DFT results

Compound, Case, Method, Remark, "E_B(C 1s) (adsorbate-free surface E_vac = 0, calibrated to one experimental line) [eV]"
(0001)-oriented α-Al2O3 with its surface hydroxylated to 15.3 bridging OH per nm², "C atom (in a molecule with no bond to the surface; bonded to H and 2 C; one of 5 alike) of intact adsorbed benzaldehyde, surface coverage 0.73 nm⁻²", PBEsol ΔSCF on r2SCAN+rVV10 geometries, "its lab check passed, but had no case like this; less sure, as electrons probably drifted into a level that the hole pulls down", 289.61